Formula & System & Method & Remark & Result \\
\hline
clean (110) surface of molybdenum & reaction MoOF4 → MoOF4* (between the inhibitors) at a full inhibitor layer of butanethiol (bound by BuSH → C4H9S* + ½ H2; 5.9 per nm²), less one molecule per cell,, lateral cell area: 1.54 nm² & rev-vdW-DF2//r2SCAN+rVV10 & not checked against measurements; other bonds change too; the inhibitors move aside, over an unknown barrier & reaction energy (from the separated reactants to the adsorbed products) -2.81 eV \\
step in which adsorbed CH$_3$NC(CH$_3$)NCHO and adsorbed O react to give adsorbed CH$_3$NC(CH$_3$)NCO and adsorbed OH on Cu(111) & - & optB88-vdW//rev-vdW-DF2 & not checked against measurements & reaction energy (each species adsorbed separately) 0.23 eV \\
clean ruthenium (0001) surface & reaction W(CO)5* → W(CO)4* + CO* (further dissociation; following W(CO)6 → W(CO)5* + CO*; the grafted W is bonded to four Ru of the surface), 1.01 nm² slab cell & r2SCAN+rVV10 & not checked against measurements; the initial surface has a lower form & reaction energy -0.33 eV \\
elementary step cyclo[C(CHCH)CHCHCHCH]* → cyclo[C(CHC)CHCHCHCH]* + H* on the Rh(111) surface & - & r2SCAN+rVV10//rev-vdW-DF2 & not checked against measurements; the slab's lower magnetic state isn't used & reaction energy (each species adsorbed separately) -0.05 eV \\
IrF$_5$(ads) → IrF$_4$(ads) + F(ads) on IrAl(110) with mixed Al/Ir termination & - & RPBE//rev-vdW-DF2 & this method puts whole depositions too far uphill & reaction energy (each species adsorbed separately) -1.15 eV \\
amorphous SiO2 with 4.1 OH per nm² & reaction Ru(tmm)(CO)3 → Ru(tmm)(CO)2* + CO (Ru(tmm)(CO)3 = tricarbonyl(trimethylenemethane)ruthenium) at a full inhibitor layer of HCOOH (bound by HCOOH + OH* → CHO2* + H2O; 4.1 per nm²), 1.45 nm² cell & HSE06-D3(BJ)//r2SCAN+rVV10 & not checked against measurements; one patch of a glass that a learned potential made; the slab has a lower form & reaction energy (from the separated reactants to the adsorbed products) 1.12 eV \\
Cl-terminated Si(001)-(2×1) stepped surface whose SB step edges are rebonded & reaction Si2H6(g) + Cl* → SiH3* + SiH3Cl(g) (exchange with a surface group; the two bonds swap partners) at a surface Si atom that is rebonded to a step, 4.73 nm² slab cell & rev-vdW-DF2//r2SCAN+rVV10 & not checked against measurements; other bonds change too; the product isn't quite the equation's & reaction energy (from the separated reactants to the separated products) -0.30 eV; reaction energy (from the separated reactants to the adsorbed products, before desorption) 1.34 eV \\
borophosphosilicate glass with a 3:2:14 molar ratio of boron to phosphorus to silicon (model composition Si$_{28}$B$_6$P$_4$O$_{75}$) & reaction P=O + NH3 → P(NH2)-OH of one molecule with one P=O bond, at one 1.45 Å bond picked for a low transition state, with the attacked P bonded to O at 1.45, O at 1.56, O at 1.57 and O at 1.58 Å, and the double bond's O to P at 1.45 Å, the 2nd of 2 such & PBE0-D3(BJ) on r2SCAN+rVV10 geometries & the same calculation in r2SCAN+rVV10 missed its lab check on reaction energies; the glass is a bond-switching model & reaction energy (from the free gas and the empty glass, negative if favourable) 0.36 eV \\
the reaction IrCl3* + Si(CH3)3* → IrCl2* + SiCl(CH3)3* on Ir(111) & - & r2SCAN+rVV10//rev-vdW-DF2 & this method puts whole depositions too far uphill; a bond is so stretched that an adsorbate may be little more than its pieces & reaction energy (each species adsorbed separately) 0.53 eV \\
step in which adsorbed (CH$_3$)$_3$CN and adsorbed O react to give adsorbed CH$_3$C(CH$_2$)(CH$_3$)N and adsorbed OH on W(110) & - & r2SCAN+rVV10//rev-vdW-DF2 & not checked against measurements & reaction energy (each species adsorbed separately) 0.93 eV \\
the reaction TiCpCl3* → TiCpCl2* + Cl* on Si-terminated C49-TiSi2(021) (axes a < c < b) & - & RPBE//rev-vdW-DF2 & this method puts whole depositions too far uphill; the surface itself rearranges & reaction energy (each species adsorbed separately) -1.34 eV \\
SiFI* → SiI* + F* on Ru/Si-terminated RuSi(110) with the CsCl structure & - & RPBE//rev-vdW-DF2 & not checked against measurements & reaction energy (each species adsorbed separately) 0.52 eV \\
H transfer from adsorbed Mo(OH)Cl$_4$ to the Mo/Si-terminated tetragonal MoSi$_2$(110) surface to give MoOCl$_4$* and H* & - & r2SCAN+rVV10//rev-vdW-DF2 & this method puts whole depositions too far uphill & reaction energy (each species adsorbed separately) 0.30 eV \\
the reaction (Cp)* → cyclo[CCHCHCHCH]* + H* on Si-terminated CoSi2(111) & - & rev-vdW-DF2 & not checked against measurements & reaction energy (each species adsorbed separately) -0.11 eV \\
amorphous HfO2 with 6.7 OH per nm² & reaction HfCp(NMe2)3 → Hf(C5H5)(NMe2)2* + NMe2* (HfCp(NMe2)3 = (cyclopentadienyl)tris(dimethylamido)hafnium), 1.19 nm² cell & ωB97M-V//r2SCAN+rVV10 & not checked against measurements; one patch of a glass that a learned potential made; the path is probably at a poor site & reaction energy (from the separated reactants to the adsorbed products, with the surface annealed) -1.53 eV \\
surface reaction SiCH3* + H* → CH4* + Si* on the Si-terminated NbSi2(10-12) surface & - & optB88-vdW//rev-vdW-DF2 & not checked against measurements & reaction energy (each species adsorbed separately) 0.49 eV \\
the reaction SiBr3I* → SiBr2I* + Br* on Si-terminated Mo3Si(110) & - & RPBE//rev-vdW-DF2 & not checked against measurements & reaction energy (each species adsorbed separately) -1.39 eV \\
reaction cyclo[CH$_2$CH$_2$CH$_2$CHCH]* → cyclo[CH$_2$CH$_2$CHCHCH]* + H* on Al-terminated Al$_3$Ta(110) & - & optB88-vdW//rev-vdW-DF2 & not checked against measurements & reaction energy (each species adsorbed separately) 0.22 eV \\
reaction Ni(CH$_3$N(CH$_3$)CH$_2$CHN(CH$_3$)CH$_3$)* → Ni* + CH$_3$N(CH$_3$)CH$_2$CHN(CH$_3$)CH$_3$* on Al/Ni-terminated NiAl(110) & - & RPBE//rev-vdW-DF2 & this method puts whole depositions too far uphill & reaction energy (each species adsorbed separately) 0.74 eV \\
SiH$_2$OH(ads) → SiHOH(ads) + H(ads) on Si-terminated Mo$_5$Si$_3$(110) & - & optB88-vdW//rev-vdW-DF2 & not checked against measurements & reaction energy (each species adsorbed separately) -0.01 eV \\
reaction cyclo[CCCCHCHCH]* → CCHCHCHCC* on Si-terminated tetragonal WSi2(112) & - & optB88-vdW//rev-vdW-DF2 & not checked against measurements & reaction energy (each species adsorbed separately) 0.90 eV \\
PF$_3$(ads) → PF$_2$(ads) + F(ads) on CoAl(110) with mixed Al/Co termination & - & rev-vdW-DF2 & not checked against measurements & reaction energy (each species adsorbed separately) -0.43 eV \\